Calculated properties

With r²SCAN, we obtain for the bcc Mo(110) / about 15 Å of melt-quenched TiN / bcc Mo(110) junction (mean of 3 small samples, listed from the bottom up, close-packed rows parallel) (remark: this method missed its lab check; a learned potential made the glass) a rigid work of separation at the weakest rigid cut of 4.54 J/m^2 and a relaxed work of separation at the weakest rigid cut of 3.20 J/m^2. With ωB97M-V//ωB97X-D3(BJ), we obtain for the gas-phase dissociative ionization e⁻ + ZrCpH → ZrCp + H⁺ + 2 e⁻ (remark: not checked against measurements; a ground state's spin is unsure) a thermochemical onset at 0 K of 16.70 eV. Calculations on a free-standing (100) film of 6 cation layers cut from non-polar orthorhombic (Pbcn) Hf0.5Zr0.5O2 (indexed on a 4.9 × 5.7 × 5.2 Å cell, Hf and Zr in alternate planes, with 2 H2O taken up on each face per 30 Å² cell) with one-shot HSE06 on r2SCAN+rVV10 orbitals and geometries (remark: not checked against measurements) yield an E − E_ref (ref.: bulk monoclinic P21/c with isolated H2O at 0 K) of 84.9 meV per cation and an energy of the parent bulk crystal relative to the bulk monoclinic (P21/c) phase of 82.2 meV per cation. Calculations on a nitrogen–vacancy defect pair (N_O–Va_Zn) in wurtzite zinc monoxide (No. 186) (charge 0, spin 1/2, about C1 symmetry, nucleus: Zn with 4 O at 1.94 to 2.06 Å, 2.89 Å from the atom with the most spin) with r2SCAN on HSE06 geometries (remark: this charge is never the stable one; the isotropic part lacks core polarization) yield a ⁶⁷Zn Fermi contact parameter a of -0.04 MHz and an axial hyperfine parameter b(⁶⁷Zn) (where A∥ = a + 2b) of 0.81 MHz. Calculations on the gas-phase reaction WCl5 + SiH4 → WHCl4 + SiH3Cl with transition-state theory on ωB97M(2)//PBE0-D3(BJ) (remark: not checked against measurements; spin-orbit coupling is treated only roughly) yield a log10 k_eff (s⁻¹) per molecule at 100 Pa co-reactant pressure and 200 °C of -3.9, a log10 k_eff (s⁻¹) per molecule at 100 Pa co-reactant pressure and 300 °C of -2.7 and a log10 k_eff (s⁻¹) per molecule at 100 Pa co-reactant pressure and 400 °C of -1.9. With r2SCAN+SOC, we obtain for MgPd5P (No. 123) (remark: not checked against measurements) a square of the intraband plasma energy along the a axis of 15.1 eV² and a (ħω_p,c)² of 21.5 eV². With r²SCAN, we obtain for Cl on O's site next to interstitial H in α-Al2O3 (R-3c) (charge +2) a Bader effective charge of an individual Al atom at a distance of 2.6 Å from the defect center of 2.52 e, a Bader effective charge of an individual Al atom at a distance of 2.7 Å from the defect center of 2.50 e, a Bader effective charge of an individual Al atom at a distance of 3.0 Å from the defect center of 2.50 e, a mean QTAIM charge q(O) of 2 atoms 3.3 Å from the centre of the defect of -1.69 e, a Bader effective charge of an individual O atom at a distance of 3.4 Å from the defect center of -1.69 e and a Bader effective charge of an individual Al atom at a distance of 3.5 Å from the defect center of 2.49 e. Calculations on methoxo(methyl)bis(methylcyclopentadienyl)hafnium adsorbed on a full inhibitor layer of bis(dimethylamino)dimethylsilane (bound by SiMe2(NMe2)2 + H* → SiC4H12N* + C2H7N; 2.1 per nm²) on amorphous SiO2 with 4.1 OH/nm² (surface cell area 1.45 nm²) with transition-state theory on optB88-vdW//r2SCAN+rVV10 (remark: not checked against measurements; one patch of a glass that a learned potential made; the slab has a lower form; with estimated vibrations) yield an Arrhenius activation energy of molecular desorption at 250 °C of 1.17 eV, a 150 °C rate constant for desorption as the intact molecule, as log10(k/s⁻¹) of 4.8, a 250 °C rate constant for desorption as the intact molecule, as log10(k/s⁻¹) of 7.5 and a 350 °C rate constant for desorption as the intact molecule, as log10(k/s⁻¹) of 9.3.